Calculated properties

r2SCAN+rVV10 gives a top Al atom (originally bonded to 4 F and 2 O) carrying 1 acac (the surface has 1 F fewer) on amorphous AlOF (in a rebuilt form of the surface, 1.39 nm² cell) (remark: one site of one small amorphous model) a Bader charge of the Al atom of 2.62 e, a total Bader charge of the ligands of -0.84 e, an outward displacement of the Al atom of -0.02 Å, a length of the Al atom's shortest bond to the surface of 1.80 Å and a number of the Al atom's remaining bonds to the surface of 4. harmonic transition-state theory on r2SCAN+rVV10//rev-vdW-DF2 gives the reaction of adsorbed cyclo[CH(O)CHCH₂CH₂CHCH] with adsorbed O to adsorbed cyclo[CH(O)CHCH₂CHCHCH] and OH on Rh(211) (remark: the same calculation in rev-vdW-DF2 missed its lab check on barriers; the slab's lower magnetic state isn't used) a log10 of the forward rate constant in s⁻¹ (200 °C, per site at unit coverages) of 3.3, a log10 of the forward rate constant in s⁻¹ (300 °C, per site at unit coverages) of 5.0, a log10 of the forward rate constant in s⁻¹ (400 °C, per site at unit coverages) of 6.2 and a log10 of the backward rate constant in s⁻¹ (300 °C, per site at unit coverages) of -1.7. rev-vdW-DF2 predicts that SiI adsorbed on Mo(110) has a shortest bond from adsorbate Si to surface Mo of 2.46 Å and a Si-I bond length within the adsorbate of 2.47 Å. DFT-r2SCAN predicts that an O vacancy (charge +1; the missing O was bonded to 2 In and 1 Zn; nearest metals Zn at 1.9 Å, In at 2.2 Å, In at 2.5 Å, Zn at 2.8 Å and Zn at 3.1 Å) in amorphous InGaZnO4 (cooled at 270 K/ps) (remark: not checked against measurements; a learned potential made the glass; this form is never the stable one in HSE06) has a standard deviation of the whole ESR pattern from In, Ga and H hyperfine splittings of 305.1 mT, a standard deviation of the whole ESR pattern from In, Ga and H hyperfine splittings (without the nucleus that adds most) of 7.6 mT and a participation ratio of the spin (as a share of a cell of about 170 atoms) of 0.049. ωB97M-V//ωB97X-D3(BJ) gives the gas-phase dissociation AlMe(OMe)2⁺ → AlMe(OMe) + OCH3⁺ (rearranged) (remark: not checked against measurements) a dissociation energy at 0 K of 2.64 eV. transition-state theory on HSE06-D3(BJ)//r2SCAN+rVV10 gives the reaction CH3* + H* → CH4(g) (recombinative desorption) at two top atoms that surface each other across a trough (Ga-CH3 and As-H) on otherwise clean GaAs(110) (1.35 nm² cell) (remark: r2SCAN+rVV10 missed its lab check on barriers) a log10 of the rate constant of crossing the barrier in s⁻¹ (400 °C) of 4.0, a log10 of the rate constant of crossing the barrier in s⁻¹ (550 °C) of 5.6 and a log10 of the rate constant of crossing the barrier in s⁻¹ (700 °C) of 6.7. DFT-r2SCAN gives an O atom (bonded to 1 In, 1 Ga and 2 Zn; 3.70 Å from the defect) at interstitial H (charge +1; as a hydroxyl; nearest metals Ga at 2.4 Å, Zn at 2.6 Å, Zn at 2.8 Å, Ga at 2.8 Å and In at 3.0 Å) in amorphous In-Ga-Zn oxide (In:Ga:Zn = 1:1:2) (remark: not checked against measurements; a learned potential made the glass; without the cell's charged background, about 0.2 eV higher per unit of positive charge; with the core hole its sign may differ) an initial-state O 1s binding-energy shift (relative to its element's mean in the defect-free film) of 0.35 eV and an initial-state O 1s binding-energy shift (relative to the same atom without the defect) of 0.24 eV. DFT-r2SCAN gives diffusion of interstitial titanium in cubic tungsten mononitride (WN) (Pm3̄m) a Bader charge of Ti (at the transition state) of 1.67 e, a magnetic moment of Ti (at the transition state) of 0.0 μB, a relaxation volume (at the transition state) of 11.9 Å³ and a shortest Ti-N distance (at the transition state) of 2.04 Å. ωB97M-V/SMD//B3LYP-D4 predicts that the oxidation of the Si-Sn bond in the SiGeSn cluster model SiH₂(OH)-SnH₃ by aqueous peracetic acid (multistep oxidation in 1 M etchant with 3 extra explicit solvent waters) (remark: this method missed its lab check) has an electronic energy of the reactant complex relative to the separated reactants of -39.9 kJ/mol, an electronic energy of the first transition state relative to the separated reactants (Si-O forms and 2 H transfers) of 10.7 kJ/mol, an electronic energy of the intermediate relative to the separated reactants (adduct) of 5.4 kJ/mol, an electronic energy of the second transition state relative to the separated reactants (Sn-O forms, Si-Sn breaks, O-O breaks and H transfer) of 19.6 kJ/mol and an electronic energy of the product complex relative to the separated reactants of -510.1 kJ/mol. ωB97M-V//ωB97X-D3(BJ) gives the gas-phase reaction MoO2Br2 + SiF(OH)(OSiH3)2 → MoO2(OSiF(OSiH3)2)Br + HBr (second reactant: a molecular model of a silanol beside a fluoride; surface modeled: silica) (remark: not checked against measurements) an activation enthalpy at 298 K (from separated reactants, singlet path) of 35.5 kJ/mol. DFT-r2SCAN gives a free-standing 1.18 nm thick (001) film of NbAs (I41md) (8 atomic layers, unlike faces with the top one Nb-terminated, with 8.3 F atoms/nm² adsorbed in an ordered layer on the top face, 300 K, current along the more conductive in-plane <100> axis) (remark: not checked against measurements) a ballistic conductance per width of 7.40 G₀/nm, a ballistic conductance per cross-sectional area of 0.487 ×10¹⁵ S/m², a ratio to the bulk's ballistic conductance per area of 9.64 and a ratio to the bulk's conductivity (at the same constant relaxation time) of 8.33. PBE0-D3(BJ)/SMD//B3LYP-D4 gives hydrolytic cleavage of the indium–phosphorus bond of the InP model compound In(OH)₂(H₂O)-PH₂ by H2O in an aqueous medium (pure-water hydrolysis, 2 explicit water molecules added) (remark: this method missed its lab check; the metal has fewer neighbors than in many solids, so may react far more easily than its film; the metal may hold too few waters; ωB97M-V's barriers on metals are below measured ones) a Gibbs energy barrier at 25 °C (largest rise from the reactants or any minimum reached first) of 83.4 kJ/mol and a log10 of the Eyring rate per bond in s⁻¹ (25 °C, in pure water) of -1.8. DFT-r2SCAN predicts that polar orthorhombic (Pca21) ZrO₂ with La on 6.25% of the cation sites and W on 3.12% of the cation sites (at zero stress, single quasirandom Zr₂₉La₂WO₆₄ supercell without domain walls, tensor axes: 1 long axis, 3 along P (P = 0 in fluorite)) (remark: not checked against measurements) has an elastic constant C44 of 77 GPa, an elastic constant C55 of 64 GPa and an elastic constant C66 of 96 GPa. DFT-r2SCAN predicts that Gaᵢ in monoclinic gallium oxide (total magnetic moment 0 μB for q = +3 and 1 μB for q = +2) (remark: one charge is never the lowest (negative U); this method missed its lab check) has a transition level above valence band (+3/+2) of 2.67 eV and a transition level below conduction band (+3/+2) of 0.36 eV. DFT-r2SCAN predicts that Mg_Si–Hᵢ in β-silicon nitride (P6₃/m) (charge -1, atom: N with 1 H at 1.05 Å, 2 Si at 1.74 Å and 1 Mg at 2.03 Å, 1.0 Å from the defect) has a Bader charge of N (ground state) of -2.08 e and a change in the Bader charge of N (from the perfect crystal) of 0.23 e. r2SCAN+rVV10 gives Al₀.₇₅Sc₀.₂₅N:Zr with compensating cation vacancies, layered hexagonal with the layers fixed flat, cation-site fractions 18.8% Zr and 6.25% vacant (fully relaxed, single Al₂₄Sc₁₂Zr₉N₄₈ SQS) (remark: not checked against measurements) an energy relative to the wurtzite phase of 38.1 meV per formula unit. ωB97M-V//ωB97X-D3(BJ) predicts that OH neutral loss (AlCl(OH)⁻ → AlCl⁻, gas phase) (remark: not checked against measurements) has a dissociation energy at 0 K of 5.25 eV. r2SCAN+rVV10 with spin–orbit coupling gives In on Sn's site in free-standing monolayer SnO (remark: an unsure charge correction; such values missed their lab check) a transition level above valence band (-1/-2) of 4.12 eV, a transition level below conduction band (-1/-2) of -0.71 eV and a transition level relative to the vacuum level (-1/-2) of -1.74 eV. CCSD(T)//ωB97X-D3(BJ) predicts that the gas-phase electron-impact dissociative ionization e + CoOI → CoI⁺ + O + 2e (remark: not checked against measurements; a large triples correction) has a thermochemical threshold energy at 0 K of 12.66 eV. r2SCAN+rVV10 gives monoclinic (P21/c) Hf0.5Zr0.5O2 with Sc on 12.5% of the cation sites and compensating vacancies on 3.12% of the O sites (clamped to the polar phase's (001) plane at -2% biaxial strain, in its own lowest orientation, one quasi-random Hf14Zr14Sc4O62 cell) an effective coordination number of Sc of 6.1, a mean bond length of Sc of 2.099 Å, an effective coordination number of Hf of 6.5, a mean bond length of Hf of 2.099 Å, an effective coordination number of Zr of 6.5 and a mean bond length of Zr of 2.115 Å. DD-PBE0 gives an interstitial O2 molecule in amorphous In-Zn oxide (In:Zn = 5:1) (at a site beside a void where it rests at charge 0 as a triplet O2 molecule, with O bonded to no metal, and O bonded to In at 2.46 Å) (remark: a learned potential made the glass; not checked against measurements, and a related check on crystals missed; one site in one model) an effective correlation energy U of 0.58 eV. r2SCAN-D4//ωB97X-D3(BJ) gives the dissociative attachment process e + GaOF → F + GaO⁻ in the gas phase (remark: not checked against measurements) a thermochemical threshold energy at 0 K of 2.19 eV. r2SCAN+rVV10 predicts that Cl₂ adsorbed at the bare (111) facet of Cu₂O (coverage 0.81 per nm², reacted: split into 2 × Cl (on Cu), 1 Cl-Cl bond opened) (remark: the gap nearly closes, so it's sensitive to the cell and method; distant slab atoms move, so it may depend on the cell's size; the surface is metastable, as it has a lower form) has a net Bader charge on the adsorbate's original atoms of -1.06 e and a vacuum level shift on adsorption of 0.41 eV. LAK on r2SCAN geometries gives an O vacancy holding one H (charge 0; as H on metal; the missing O was bonded to 2 Ga and 1 Zn; nearest metals Ga at 1.7 Å, Ga at 2.1 Å, Zn at 2.2 Å, Ga at 3.1 Å and Ga at 3.3 Å) in amorphous GaZnO_x (Ga/Zn = 2/1) (remark: not checked against measurements; a learned potential made the glass; it may ionize in a larger cell; this form is never the stable one in HSE06) a standard deviation of the whole ESR pattern from In, Ga and H hyperfine splittings of 141.3 mT, a standard deviation of the whole ESR pattern from In, Ga and H hyperfine splittings (without the nucleus that adds most) of 3.0 mT and a participation ratio of the spin (as a share of a cell of about 170 atoms) of 0.028. DFT-PBEsol gives Hf3As2 (Pnma) (r2SCAN structure, axes b < c < a) a mean Fermi velocity of 3.22 ×10⁵ m/s. PBEsol on rescaled r2SCAN geometries predicts that Fᵢ in cubic platinum (Pt) (Fm3̄m) (p(HF) = p(H₂) = 1 bar, assuming no compound formation) (remark: not checked against measurements; run without spin, though r2SCAN would give the crystal moments) has a log10 of the solubility in F atoms per host atom (100 °C) of -79.9, a log10 of the solubility in F atoms per host atom (400 °C) of -46.2 and a log10 of the solubility in F atoms per host atom (800 °C) of -30.5. RPBE//rev-vdW-DF2 gives NiF* -> Ni* + F* on Ni/Si-terminated NiSi (111) (remark: a bond is so stretched that an adsorbate may be little more than its pieces; no saddle was found on the path) an energy of the proposed path's top above the adsorbed reactant of 0.00 eV. LDA + Landauer transport predicts that manganese on the Si sublattice at the Σ11 (113)[11̄0] symmetric tilt grain boundary in fluorite CoSi₂ (solute coverage 2.13 atoms/nm²) (remark: the same calculation in r2SCAN missed its lab check on pure metals' clean boundaries; what a magnetic solute adds depends strongly on the functional; may not be converged) has a specific resistance of one spin channel alone (spin up) of 2.59 fΩ m² and a specific resistance of one spin channel alone (spin down) of 3.40 fΩ m². DFT-r2SCAN predicts that an O atom (bonded to 2 In and 1 Ga; 3.75 Å from the defect) at interstitial H (charge -1; as a hydroxyl; nearest metals Zn at 2.3 Å, Ga at 2.5 Å, Zn at 2.6 Å, In at 2.8 Å and Zn at 2.9 Å) in a-In–Ga–Zn–O with cation ratio In:Ga:Zn = 4:2:3 (remark: such values missed their lab check; a learned potential made the glass; it may ionize in a larger cell; metals trap two of the electrons, and in HSE06 such forms are almost never as stable as charge +1; includes a lasting rearrangement of the glass; the sign means little, as η is near 1) has a quadrupole coupling C_Q of ¹⁷O of -4.41 MHz and a field-gradient asymmetry η of 0.97. harmonic transition-state theory on RPBE//rev-vdW-DF2 predicts that the reaction NH2NH* → NHNH* + H* on Ru(0001) precovered with 9.8 F per nm² (1.02 nm² cell) has a log10 of the forward rate constant in s⁻¹ (200 °C) of -4.8, a log10 of the forward rate constant in s⁻¹ (300 °C) of -1.5, a log10 of the forward rate constant in s⁻¹ (400 °C) of 0.8 and a log10 of the backward rate constant in s⁻¹ (300 °C, per site at unit coverages) of 6.1. ωB97M-V//r2SCAN+rVV10 predicts that the reaction ScI* + 2 F* → Sc vacancy + ScF2I(g) at a top Sc atom (originally bonded to 5 F) on 5-fold site on the ScF₃(100) surface (A = 1.62 nm² per surface cell) (remark: not checked against measurements; the vacancy's form may be peculiar to r2SCAN+rVV10) has a desorption energy of the etch product of 5.68 eV. r2SCAN+rVV10 gives Al(Hf) substitutional point defect at the 180° domain wall with (100) wall plane in FE orthorhombic Pca2_1 Hf₀.₅Zr₀.₅O₂ (tetragonal pattern preserved, polar layers aligned, layered cation ordering alternating along c, charge state -1, defect at (0, 0, 0) in the nonpolar parent cell, one defect per 51 Å² of wall area) a shortest bond of Al (at its best place at the wall) of 1.89 Å, a Bader charge of Al (at its best place at the wall) of 2.59 e, a shortest bond of Al (in its preferred domain) of 1.89 Å and a Bader charge of Al (in its preferred domain) of 2.59 e.